First-principles data

| formula | symmetry | case | functional | result |
|---|---|---|---|---|
| InCu7O4 | C2/m, No. 12 | biaxially strained by +0.75% in the (001) plane | PBEsol | strain-induced change in total energy 0.172 meV per atom; ⟨σ∥⟩ (tension positive) 0.267 GPa |
| PtPdSi2 | P21/m, No. 11 | [100] axis strained uniaxially by -1.5% | PET-OMat-S (machine-learned potential) | strain-induced change in total energy 1.708 meV per atom; stress along the uniaxial loading direction (positive for tension) -2.227 GPa |
| Mo6PtAl | Pm-3, No. 200 | biaxially strained by -1.6% in the (110) plane | EAM (force field) | strain-induced change in total energy 9.896 meV per atom; ⟨σ∥⟩ (tension positive) -6.152 GPa |
| SnMgO2 | - | 2D sheet, uniaxial Δa/a0 = -1.5%, with a the shortest lattice vector | PBE+D3 | strain-induced change in total energy 0.688 meV per atom; σ2D (uniaxial, tensile positive) -0.375 N/m |
| Ni | - | -2.25% [110] uniaxial strain, lateral dimensions fixed | EAM (force field) | strain-induced change in total energy 6.035 meV per atom; stress along the uniaxial loading direction (positive for tension) -8.224 GPa |
| CuH2AsO4 | Pna21, No. 33 | [010] axis strained uniaxially by -1% | PBE | strain-induced change in total energy 0.087 meV per atom; stress along the uniaxial loading direction (positive for tension) -0.224 GPa |
| Pd6Ge2Si | P-6, No. 174 | biaxially strained by -3.6% in the (0001) plane | PET-MAD-S 1.6 (machine-learned potential) | strain-induced change in total energy 13.44 meV per atom; ⟨σ∥⟩ (tension positive) -4.467 GPa |
| GdCo4B4 | P42/nmc, No. 137 | [110] axis strained uniaxially by +2.4% | MACE-MPA-0 (machine-learned potential) | strain-induced change in total energy 5.872 meV per atom; stress along the uniaxial loading direction (positive for tension) 8.075 GPa |
| SiO2 | P6322, No. 182 | biaxially strained by -1.2% in the (10-10) plane | LDA | strain-induced change in total energy -4.182 meV per atom; ⟨σ∥⟩ (tension positive) 1.165 GPa |
| ZnHgSTe | Pmm2, No. 25 | applied [100]–[001] shear of +4.5% | LDA | strain-induced change in total energy 4.792 meV per atom; τ 1.348 GPa |
| NbMnIrNi | Pmm2 | -0.5% uniaxial strain along [100] | MACE-MPA-0 (machine-learned potential) | strain-induced change in total energy 0.225 meV per atom; stress along the uniaxial loading direction (positive for tension) -1.001 GPa |
| ScInN2 | Pm, No. 6 | [100] axis strained uniaxially by -3% | PET-OMat-S (machine-learned potential) | strain-induced change in total energy 10.13 meV per atom; stress along the uniaxial loading direction (positive for tension) -8.904 GPa |
| V2WMoS8 | Pmm2 | +0.75% biaxial strain in the (010) plane | PBE+D3(BJ) | strain-induced change in total energy 1.262 meV per atom; ⟨σ∥⟩ (tension positive) 1.816 GPa |
| Fe4Se3Te | Pmm2 | +1% biaxial strain in the (001) plane | SevenNet-l3i5 (machine-learned potential) | strain-induced change in total energy -0.033 meV per atom; ⟨σ∥⟩ (tension positive) 2.089 GPa |
| CuFeV4O12 | P-1, No. 2 | [100] axis strained uniaxially by -1% | CHGNet 0.3.0 (machine-learned potential) | strain-induced change in total energy 0.140 meV per atom; stress along the uniaxial loading direction (positive for tension) -0.312 GPa |
| SrPbCl4 | R-3m | +4.5% uniaxial strain along [11-20], other dimensions held | PBE | strain-induced change in total energy 8.536 meV per atom; stress along the uniaxial loading direction (positive for tension) 1.980 GPa |
| Pt2Cu3 | R-3m, No. 166 | biaxially strained by +2% in the (11-20) plane | PET-OMat-S (machine-learned potential) | strain-induced change in total energy 10.23 meV per atom; ⟨σ∥⟩ (tension positive) 5.862 GPa |
| Ge3SiO8 | C2/m, No. 12 | [100] axis strained uniaxially by -0.8% | rigid-ion Morse (force field) | strain-induced change in total energy 0.634 meV per atom; stress along the uniaxial loading direction (positive for tension) -2.830 GPa |
| HfSn3O8 | Pmmm, No. 47 | biaxially strained by +4.5% in the (010) plane | PBEsol | strain-induced change in total energy 68.99 meV per atom; ⟨σ∥⟩ (tension positive) 18.51 GPa |
| rutile TiO2 | P42/mnm | +3% biaxial strain in the (110) plane | Buckingham (force field) | strain-induced change in total energy 29.86 meV per atom; ⟨σ∥⟩ (tension positive) 14.70 GPa |
| BaCuF4 | Cmc21, No. 36 | -3% [001] uniaxial strain, lateral dimensions fixed | PET-OMAD-S (machine-learned potential) | strain-induced change in total energy 4.580 meV per atom; stress along the uniaxial loading direction (positive for tension) -3.622 GPa |
| CdZn3S3Se | Cm, No. 8 | biaxially strained by +1.6% in the (001) plane | r²SCAN | strain-induced change in total energy 3.403 meV per atom; ⟨σ∥⟩ (tension positive) 1.543 GPa |
| MgZn2O3 | I-4m2, No. 119 | biaxially strained by +2.4% in the (001) plane | PBEsol | strain-induced change in total energy 3.772 meV per atom; ⟨σ∥⟩ (tension positive) 2.076 GPa |
| PbAl2ZrO6 | Imm2 | -1.5% biaxial strain in the (010) plane | SevenNet-l3i5 (machine-learned potential) | strain-induced change in total energy 4.212 meV per atom; ⟨σ∥⟩ (tension positive) -4.199 GPa |
| famatinite Ga3AlAs4 | - | biaxially strained by +1% in the (100) plane | r²SCAN | strain-induced change in total energy 1.604 meV per atom; ⟨σ∥⟩ (tension positive) 1.170 GPa |
| D022 TiAl3 | I4/mmm, No. 139 | biaxially strained by -3% in the (001) plane | MACE-MPA-0 (machine-learned potential) | strain-induced change in total energy 27.98 meV per atom; ⟨σ∥⟩ (tension positive) -10.25 GPa |
| HfTiO4 | P2/c, No. 13 | biaxially strained by +1.6% in the (001) plane | PBE | strain-induced change in total energy 5.683 meV per atom; ⟨σ∥⟩ (tension positive) 4.885 GPa |
| zinc-blende AlAs | F-43m | -4.5% biaxial strain in the (001) plane | r²SCAN | strain-induced change in total energy 38.15 meV per atom; ⟨σ∥⟩ (tension positive) -6.232 GPa |
| CoCu3 | Cmmm, No. 65 | [100] axis strained uniaxially by +1% | SevenNet-0 (machine-learned potential) | strain-induced change in total energy 0.413 meV per atom; stress along the uniaxial loading direction (positive for tension) 1.109 GPa |
| Co5Pt2Cu | P3m1, No. 156 | biaxially strained by +1% in the (0001) plane | EAM (force field) | strain-induced change in total energy 2.107 meV per atom; ⟨σ∥⟩ (tension positive) 2.785 GPa |
| ZnGaAlO4 | Imma, No. 74 | biaxially strained by +2.4% in the (001) plane | PBEsol | strain-induced change in total energy 8.313 meV per atom; ⟨σ∥⟩ (tension positive) 5.663 GPa |
| ilmenite-type MnSnO3 | - | biaxially strained by -0.75% in the (0001) plane | rigid-ion Morse (force field) | strain-induced change in total energy 1.326 meV per atom; ⟨σ∥⟩ (tension positive) -2.402 GPa |